Simulation summary

α-cristobalite SiO2(101) surface with a single-silanol density of 4.9 nm⁻², reaction O-GaMe2* + NH3 → O-GaMe(NH2)* + CH4 (co-reactant's ligand exchange; following O-H* + GaMe3 → O-GaMe2* + CH4; the grafted Ga is bonded to one O and one OH of the surface), periodic surface cell, 1.63 nm² | RPBE//r2SCAN+rVV10 (remark: not checked against measurements) | adsorption energy before reaction (negative if bound) -0.75 eV | reaction energy (from the separated reactants to the separated products) -0.51 eV | reaction energy (from the separated reactants to the separated products, at the best site found) -0.73 eV | reaction energy (from the separated reactants to the adsorbed products, before desorption) -0.39 eV | desorption energy of the gaseous product -0.12 eV
scandium-doped HfO2 in the polar Pca2_1 phase, Sc on 12.5% of cation sites with compensating V_O on 3.12% of O sites, (001)-oriented film, ε = -2% (biaxial), one Hf28Sc4O62 special quasirandom structure, monodomain, x1 along the long cell axis, x3 along P referenced to fluorite | r2SCAN (remark: not checked against measurements) | piezoelectric constant d33,f of a clamped film (along its normal) -1.05 pm/V
CH3CH2CHC adsorbed on the Co/Si-terminated CoSi(100) surface | rev-vdW-DF2 | net Bader charge on the adsorbate -1.06 e | work function change on adsorption (one adsorbate per 1.17 nm²) -0.28 eV | highest harmonic wavenumber of the adsorbate 3011 cm-1
anatase TiO2 co-doped with 2 Ga and 2 Ta on Ti sites per 8 formula units, space group C2/m, lowest-energy configuration sampled, fully relaxed at zero pressure | r2SCAN+rVV10 (remark: not checked against measurements) | mean bond length of Ti 1.948 Å | effective coordination number of Ti 5.9 | mean bond length of Ga 1.971 Å | effective coordination number of Ga 5.9 | mean bond length of Ta 1.971 Å | effective coordination number of Ta 5.9
CHOH_ads → COH_ads + H_ads on silicon-terminated tetragonal MoSi2(112) | r2SCAN+rVV10//rev-vdW-DF2 (remark: the same calculation in rev-vdW-DF2 missed its lab check; the surface itself rearranges) | activation barrier from the adsorbed reactant 1.23 eV
a-Al2O3 with F coverage of 7.2 nm⁻², surface Al atom (bonded to F and 4 O, and to F of the adsorbate; 3.5 Å below the adsorbate-free surface's top heavy atom) beside reacted NF3 (split into NO (with O from the slab, with no bond to the surface) and 3 × F (on Al)), coverage = 0.90/nm2 | HSE06 ΔSCF on r2SCAN+rVV10 geometries (remark: its lab check passed, but had no case like this; one small patch, and a learned potential made the glass; the surface is metastable, as it has a lower form; other products may be lower) | core-level Al 2p3/2 binding-energy shift (relative to the substrate's own line) 0.47 eV
complexation equilibrium [Ni(H2O)6]²⁺ + C5H7NO4²⁻ ⇌ [Ni(C5H7NO4)(H2O)3] + 3 H2O in water, ligand, in any protonation state: L-glutamate | r2SCAN-D4/SMD//B3LYP-D4 with no outer waters (remark: the same calculation in ωB97M-V/SMD missed its lab check; the method's mean absolute error on like measurements is 8.8 log units) | log10 of the binding constant at 25 °C 22.6
rock-salt NbC (space group Fm-3m), r2SCAN-relaxed structure | r2SCAN + spin-orbit coupling + Boltzmann transport with a constant mean free path (remark: the same calculation in r2SCAN missed its lab check) | ordinary weak-field Hall coefficient at 295 K (negative if electron-like) -0.914 ×10⁻¹⁰ m³/C
fluorinated anatase TiO2(101) at 10.3 F/nm², reaction Ti* + 4 F* + 2 CH4(g) → Ti vacancy + TiF2(CH3)2(g) + 2 HF(g) at a top Ti atom (originally bonded to 4 O and 2 F), 1.16 nm^2 surface supercell | HSE06-D3(BJ)//r2SCAN+rVV10 (remark: r2SCAN+rVV10 missed its lab check on which materials etch) | overall reaction energy per atom removed 7.72 eV
single gas-phase pair of neutral Sn and Sb atoms, lowest-energy state found, with respect to the isolated atoms | scalar-relativistic Hartree-Fock (remark: not checked against measurements) | interaction energy (1.4 Å apart) 54.37 eV | interaction energy (1.5 Å apart) 36.47 eV | interaction energy (1.6 Å apart) 24.51 eV | interaction energy (1.8 Å apart) 10.77 eV | interaction energy (2 Å apart) 4.306 eV | interaction energy (2.2 Å apart) 1.446 eV
a-InGaZnO4, Zn atom (bonded to 4 O; 3.46 Å from the defect) at an O vacancy holding two H (charge +2; as one H on metal and a hydroxyl; the missing O was bonded to 3 In; nearest metals In at 2.0 Å, In at 2.1 Å, In at 2.3 Å, Zn at 3.1 Å and In at 3.2 Å) | HSE06 on r2SCAN geometries (remark: such values missed their lab check; a learned potential made the glass) | quadrupole coupling C_Q of ⁶⁷Zn 24.4 MHz
monoclinic HfO2 (space group P21/c), sodium substituting for hafnium (NaHf), M_tot = 1 μ_B at q = 0, M_tot = 0 μ_B at q = -1, metastable state at q = -1 | r2SCAN (remark: such values missed their lab check) | relaxation energy (charge -1, from the geometry of charge 0) 1.58 eV
amorphous In-Ga-Zn oxide (In:Ga:Zn = 1:3:6), O atom (bonded to 1 Ga and 1 Zn; to 1 Ga and 2 Zn without the defect; 1.53 Å from the defect) at interstitial H (charge +1; as a hydroxyl; nearest metals Zn at 2.5 Å, Zn at 2.7 Å, In at 2.7 Å, Zn at 2.7 Å and Ga at 2.8 Å) | r2SCAN (remark: such values missed their lab check; a learned potential made the glass; includes a lasting rearrangement of the glass; the sign means little, as η is near 1) | quadrupole coupling C_Q of ¹⁷O 4.14 MHz | field-gradient asymmetry η 0.94
non-crystalline Si3N4 with 4.3 surface NH2 and 4.3 surface NH per square nanometer, reaction [C5H7O2]* + HfI4 → I* + [C5H7O2]HfI3 at a full inhibitor layer of acetylacetone (enol) (bound by Hacac + NH2* → C5H7O2* + NH3; 3.4 per nm²), less one molecule per cell,, simulation cell cross-section 1.16 nm² | r2SCAN+rVV10 (remark: one patch of a glass that a learned potential made; the slab has a lower form) | reacting Hf-O distance at the transition state 2.38 Å | reacting I-Si distance at the transition state 4.31 Å | reacting Hf-I distance at the transition state 2.78 Å | reacting O-Si distance at the transition state 2.65 Å
the reaction SiF2* → SiF* + F* on Mo(111) | optB88-vdW//rev-vdW-DF2 (remark: not checked against measurements) | reaction energy (each species adsorbed separately) -0.27 eV
CH3C(CH2)OH(a) → CH3C(CH)OH(a) + H(a) on the Al-terminated (100) face of RuAl | rev-vdW-DF2 (remark: this method missed its lab check) | activation barrier from the adsorbed reactant 1.57 eV | energy of the transition state relative to the gas-phase reactant 0.22 eV
the gas-phase reaction AlCl2F → AlClF + Cl | rev-vdW-DF2//PBE0-D3(BJ) (remark: not checked against measurements) | reaction enthalpy at 298 K 461.4 kJ/mol
initially bare TiN(100), then modified (added O: 1.4 per nm²), recoil ejection of TiO from the surface, kick along the outward normal to the group TiO as a whole, which has 5 Ti-N bonds to the surface and whose Ti lies 1.66 Å below the highest atom, 0.71 nm² cell at 0 K | RPBE on r2SCAN geometries (remark: not checked against measurements) | frozen-atom removal energy (to take neutral TiO far away with every atom frozen) 6.74 eV
regular Hf-O bond near the a-HfO2/a-InGa3Zn2O8 interface, 1.6 Å into the amorphous HfO2 from interface 2, total charge 0, reaction: Hf-O + HF → Hf-F + H-O | r2SCAN+rVV10 (remark: one path at one site in one model; the start was held apart, and is no minimum; a doubtful saddle; no saddle lies above both ends; more than one step, with one saddle converged; not checked against measurements) | forward barrier 0.00 eV
gas-phase reaction Ge(nPr)4 → Ge(nPr)3 + nPr | PBE0-D3(BJ) | Ge-C distance to the leaving ligand in the reactant 1.961 Å | total Wiberg-Mayer bond order to the leaving ligand 0.89 | relaxed force constant of the bond that breaks 246 N/m | Bader charge on the leaving ligand in the reactant -0.39 e | electronic dissociation energy to unrelaxed fragments 362 kJ/mol
cubic Al (space group Fm-3m), Au_Al at the ISF on the (111) plane | r2SCAN (VASP) | relaxation volume (far from the fault) 0.6 Å³
amorphous phase of In-Ga-Zn-O with 4:2:3 cation stoichiometry, In atom (bonded to 5 O; 2.64 Å from the defect) at interstitial H (charge -1; as H on metal; nearest metals In at 1.8 Å, In at 2.0 Å, Ga at 2.1 Å, In at 2.6 Å and In at 3.5 Å) | r2SCAN (remark: such values missed their lab check, which had only other elements; a learned potential made the glass; usually not the lowest form at this charge) | quadrupole coupling C_Q of ¹¹⁵In 133 MHz | field-gradient asymmetry η 0.14
BF2Cl → BF2 + Cl (gas phase) | ωB97M-V//ωB97X-D3(BJ) (remark: not checked against measurements) | bond dissociation energy at 0 K 5.31 eV
electron-induced loss of a singly charged chlorine cation from gas-phase RuCl4 leaving neutral RuCl3 and 2 free electrons | r2SCAN-D4//ωB97X-D3(BJ) (remark: not checked against measurements; a ground state's spin is unsure) | thermochemical threshold energy at 0 K 15.64 eV
YPd2Sn (space group Fm-3m), r2SCAN structure | LAK + Boltzmann transport with a constant mean free path (remark: the same calculation in r2SCAN missed its lab check; the lattice has imaginary phonons at 295 K in one or more functionals) | apparent carrier density from the size of the mean Hall coefficient at 295 K 1.65 ×10²² cm⁻³ | Hall mobility at 295 K per nm of mean free path 2.63 cm²/(V s)
O interstitial in amorphous In-Ga-Zn-O (In:Ga:Zn = 3:2:1), at a site where it rests at charge 0 as a peroxide ion, with O bonded to In at 2.11 Å, In at 2.34 Å, In at 2.56 Å, and O bonded to In at 2.17 Å, In at 2.26 Å, In at 2.31 Å | HSE06 (relaxed in HSE06) (remark: a learned potential made the glass; not checked against measurements, and a related check on crystals missed; the RPA puts such levels lower in energy; one site in one model; includes a lasting rearrangement of the glass) | transition level below conduction band (0/-2) 1.02 eV
amorphous MoO3 with 4.1 OH per nm² (a model of molybdenum's native oxide), reaction O-H* + Ru(C6H6)(chd) → O-Ru(C6H6)(chd·H)* (Ru(C6H6)(chd) = (benzene)(1,3-cyclohexadiene)ruthenium), 1.46 nm² cell | r2SCAN+rVV10 (remark: this method missed its lab check on barriers; a lower path may exist; from a constrained structure, not a true saddle; its electronic state is in doubt; one patch of a glass that a learned potential made) | activation barrier (from the adsorbed state) 1.73 eV | transition-state energy (relative to the separated reactants) -0.12 eV
P substituting for Al at the metastable form of the coincidence interface of IrAl(110) with O-terminated α-quartz SiO2(0001), one solute per 1.27 nm² of interface, lattice-matched at 10:6 surface cells with a 0° twist, mismatch strain of 1.4% and -0.6% taken up by SiO2 | RPBE (remark: not checked against measurements; an idealized interface, with no sites tried inside the SiO2; the partner has distorted; the clean interface may be only metastable) | segregation energy from a substitutional site in bulk IrAl (negative if bound) (most stable site) -2.46 eV
monolayer In2Se3 with the α-In2Se3-type structure, at +2% biaxial strain, uniform polarization reversal at fixed lattice, at the transition state | r2SCAN+rVV10 (remark: not checked against measurements) | shortest In-Se distance (In with 6 neighbors) 2.65 Å | longest In-Se distance (In with 6 neighbors) 3.44 Å
a-Ga2O3, O atom (bonded to 3 Ga; 2.31 Å from the defect) at an O vacancy holding one H (charge -1; as H on metal; the missing O was bonded to 4 Ga; nearest metals Ga at 1.9 Å, Ga at 2.1 Å, Ga at 2.2 Å, Ga at 2.3 Å and Ga at 3.2 Å) | HSE06 on r2SCAN geometries (remark: such values missed their lab check; a learned potential made the glass; metals trap two of the electrons, and in HSE06 such forms are almost never as stable as charge +1) | quadrupole coupling C_Q of ¹⁷O 5.10 MHz
the gas-phase reaction InH2Cl → InHCl + H | a collision-limit estimate on ωB97M-V//PBE0-D3(BJ) (remark: not checked against measurements) | log10 of an upper bound on the high-pressure rate constant in s⁻¹ (200 °C) -15.5 | log10 of an upper bound on the high-pressure rate constant in s⁻¹ (300 °C) -9.9 | log10 of an upper bound on the high-pressure rate constant in s⁻¹ (400 °C) -5.9
the reaction HCOOH* + F* → HCOO* + HF* on Ru(0001) | harmonic transition-state theory on rev-vdW-DF2 (remark: this method missed its lab check on barriers) | log10 of the backward rate constant in s⁻¹ (300 °C, per site at unit coverages) 9.7